Computed values

formula; symmetry; system; measured; functional; remark; static dielectric constant
alpha-Al₂S₃; #169; -; -; DFT (PBE); -; 9
rocksalt CaTe; -; -; -; DFT (PBEsol); -; 12
MgZnO₂; #156; (101̄0) biaxial strain, ε = -2%; -; DFT (PBE); -; 8
tetragonal PbTiO₃; #99; +0.8% strain applied along the [001] axis; unstrained PbTiO3 (P4mm): static permittivity 190 (298 K); DFT (PBE); -; 32
BaCa₂S₃; #164; -; -; DFT (PBEsol); -; 13
Al₂AsP; #156; (101̄0) biaxial strain, ε = +3%; -; DFT (PBE); -; 11
Li₆O₂ClBr; #123; -; -; DFT (PBE); -; 15
AlN; -; (0001) in-plane biaxial strain of +1.5%, no out-of-plane cell relaxation; unstrained AlN (P63mc): static permittivity 8.9; DFT (PBEsol); -; 9
ZrCl₄; #13; -; -; PBE+D3(BJ); -; 6
CdZnS₂; #115; (001) biaxial strain, ε = -3%; -; DFT (PBE); -; 10
CsKO; F-43m; +1.6% biaxial strain in the (111) plane; -; DFT-LDA; -; 11
OsPAs; #31; at 2 gigapascals; -; DFT (PBE); doubtful; 32